Calculated properties

formula, space group, theory, remark, E_form [eV per atom], expt.
rocksalt LiCl, Fm3̄m, GGA-PBEsol, -, -1.9, formation enthalpy = -408.7 kJ/mol (298.15 K)
Fe3NiB2, Fmm2, GGA-PBEsol, -, -0.3, -
BiPd₂Sb, P6̄m2, WC, doubtful: it includes the strain energy of another functional's geometry, -0.4, -
Ga3Sc2AlP6, P31m, MACE-MPA-0 (machine-learned potential), -, -0.6, -
GaLiS₂, Pna2₁, GGA-PBEsol, -, -1.0, -
CrCuBr₄, P2/m, optB88-vdW, doubtful: it includes the strain energy of another functional's geometry, -0.9, -
Li₄H₃ZnN₃, Imm2, DFT-LDA, doubtful: it includes the strain energy of another functional's geometry, -0.7, -
Al2GaB3N3As3, P-62m, PBEsol+D3(BJ), -, 0.0, -
ordered W₀.₅Mo₀.₅O₃, Pc, RPBE, doubtful: it includes the strain energy of another functional's geometry, -2.0, -
tetragonal WSi2, I4/mmm, PET-MAD-S 1.6 (machine-learned potential), -, -0.3, "formation enthalpy = -22.2 kcal/mol (298 K, listed as formation energy)"
MoWTaP₃, Cm, vdW-DF-C09, doubtful: it includes the strain energy of another functional's geometry, -0.7, -
hexagonal TaSi₂, -, GGA-PBE, doubtful: it includes the strain energy of another functional's geometry, -0.5, formation enthalpy = -119.2 kJ/mol (298 K)
SnSb₂S₂Te₂, R3̄m, DFT-LDA, doubtful: it includes the strain energy of another functional's geometry, -0.2, -
ordered Si₁.₅Ge₀.₅C, C2, SevenNet-0 (machine-learned potential), -, 0.1, -
WSi₃C₄, P3m1, GGA-PBE, -, 0.0, -
SnSSe, Cm, r2SCAN+rVV10, doubtful: it includes the strain energy of another functional's geometry, -0.5, -